Computed values

Within PBEsol, InAlNSb(11-20) surface (#156) (5.8 Å thick film) (remark: doubtful) is found to have a density of states within about 0.2 eV of the Fermi level of 0.099 states/eV per atom. Within PBEsol, ordered Sn₀.₆Ge₀.₄(100) surface (#127) (4.0 Å thick film) is found to have a density of states within about 0.2 eV of the Fermi level of 0.448 states/eV per atom. Within PBE, TiMoNH (#160) is found to have a density of states within about 0.2 eV of the Fermi level of 0.472 states/eV per atom and a mean Fermi velocity of 3.568 10⁵ m/s. The (11-20) surface of TiTaCN (R3m) (6.1 Å film) was studied in PBEsol, where its density of states within about 0.2 eV of the Fermi level equals 0.412 states/eV per atom. A (101)-oriented film of MnGa (thickness ≈ 9 Å, indexed as {111} in the underlying cubic cell, Sn substituted for the outermost Ga) was studied in PBEsol, where its density of states within about 0.2 eV of the Fermi level equals 0.665 states/eV per atom, its spin polarisation near the Fermi level equals -16.90 % and its largest spin moment on one atom equals 2.692 μB. Within PBEsol, SiC (#8) is found to have a density of states within about 0.2 eV of the Fermi level of 0.214 states/eV per atom. Within PBEsol, Fe₂SiP(010) surface (#26) (5.9 Å thick film) (remark: doubtful) is found to have a density of states within about 0.2 eV of the Fermi level of 1.420 states/eV per atom. The (111) surface of L12 AuCu3 (Pm-3m) (6.4 Å film) was studied in PBE (remark: doubtful), where its density of states within about 0.2 eV of the Fermi level equals 0.389 states/eV per atom. MoSiC₂(11-20) surface (#156) (6.2 Å thick film) was studied in r2SCAN, where its density of states within about 0.2 eV of the Fermi level equals 0.284 states/eV per atom. Within PBEsol, a (110)-oriented film of RuAl (thickness ≈ 12 Å) is found to have a density of states within about 0.2 eV of the Fermi level of 0.885 states/eV per atom. A (0001)-oriented film of Ru (thickness ≈ 8 Å, Fe substituted for the outermost Ru) was studied in vdW-DF-cx, where its density of states within about 0.2 eV of the Fermi level equals 1.337 states/eV per atom, its spin polarisation near the Fermi level equals -36.20 % and its largest spin moment on one atom equals 2.424 μB. Within optB86b-vdW, CoFe(010) surface (#65) (16.0 Å thick film) is found to have a density of states within about 0.2 eV of the Fermi level of 0.991 states/eV per atom, a spin polarisation near the Fermi level of -62.02 % and a largest spin moment on one atom of 2.766 μB. A (11-20) film of NiCu (about 7 Å thick ({110} on the underlying cubic axes)) was studied in LDA, where its density of states within about 0.2 eV of the Fermi level equals 1.094 states/eV per atom, its spin polarisation near the Fermi level equals -58.88 % and its largest spin moment on one atom equals 0.519 μB. The (001) surface of HfZr2N3 (I4/mmm) (13.7 Å film) was studied in LDA, where its density of states within about 0.2 eV of the Fermi level equals 0.326 states/eV per atom. Within RPBE, a (10-10)-oriented film of Nb₂C (thickness ≈ 8 Å) is found to have a density of states within about 0.2 eV of the Fermi level of 0.858 states/eV per atom. ZrSe₃ (#11) was studied in rev-vdW-DF2, where its density of states within about 0.2 eV of the Fermi level equals 0.109 states/eV per atom. ZrWSi(010) surface (#46) (6.2 Å thick film) was studied in PBEsol, where its density of states within about 0.2 eV of the Fermi level equals 1.166 states/eV per atom. Within PBE, ordered W₀.₂₅Mo₀.₇₅(0001) surface (#166) (3.7 Å thick film) is found to have a density of states within about 0.2 eV of the Fermi level of 1.461 states/eV per atom. Within PBEsol, a (10-10)-oriented film of PtPb (thickness ≈ 11 Å) (remark: doubtful: the k-mesh, or the interpolation on it, may be too coarse) is found to have a density of states within about 0.2 eV of the Fermi level of 0.506 states/eV per atom. ScTaGe₄ (#22) was studied in WC, where its density of states within about 0.2 eV of the Fermi level equals 0.343 states/eV per atom. Within vdW-DF-C09, B1 TaC(110) surface (6.3 Å thick film) is found to have a density of states within about 0.2 eV of the Fermi level of 0.349 states/eV per atom. Ni2GeSi (Pmm2) was studied in PBEsol, where its density of states within about 0.2 eV of the Fermi level equals 0.306 states/eV per atom, its mean Fermi velocity equals 5.878 10⁵ m/s, its shear modulus (Hill average) equals 44.81 GPa, its Young's modulus (Hill average) equals 123.6 GPa, its Poisson's ratio (Hill average) equals 0.379 and its longitudinal speed of sound in a polycrystal equals 5.538 km/s. Within WC, the (11-20) surface of NiAgAl2 (R-3m) (7.0 Å film) is found to have a density of states within about 0.2 eV of the Fermi level of 0.613 states/eV per atom. Within r2SCAN, PtAuSn₂ (#164) is found to have a density of states within about 0.2 eV of the Fermi level of 0.410 states/eV per atom and a mean Fermi velocity of 8.158 10⁵ m/s. The (311) surface of Sr (Im-3m) (5.1 Å film) was studied in AM05 (remark: doubtful), where its density of states within about 0.2 eV of the Fermi level equals 0.671 states/eV per atom. A (001)-oriented film of Si₂C₃ (thickness ≈ 8 Å, Ge substituted for the outermost Si) was studied in PBEsol, where its density of states within about 0.2 eV of the Fermi level equals 0.342 states/eV per atom. Within RPBE, TaP (#187) is found to have a density of states within about 0.2 eV of the Fermi level of 0.145 states/eV per atom. WTiSi₂ (#187) was studied in BLYP, where its density of states within about 0.2 eV of the Fermi level equals 0.452 states/eV per atom and its mean Fermi velocity equals 4.243 10⁵ m/s. The (11-20) surface of alpha-MoB2 (P6/mmm) (10.6 Å film) was studied in r2SCAN+rVV10, where its density of states within about 0.2 eV of the Fermi level equals 0.480 states/eV per atom. Within LDA, CdSnAs₂(11-20) surface (#166) (7.9 Å thick film) is found to have a density of states within about 0.2 eV of the Fermi level of 0.444 states/eV per atom. Within PBE+D3(BJ), ZrSSe (#186) (remark: doubtful) is found to have a density of states within about 0.2 eV of the Fermi level of 0.175 states/eV per atom. Hf₂TiC₃(001) surface (#71) (19.1 Å thick film) was studied in PBE, where its density of states within about 0.2 eV of the Fermi level equals 0.243 states/eV per atom.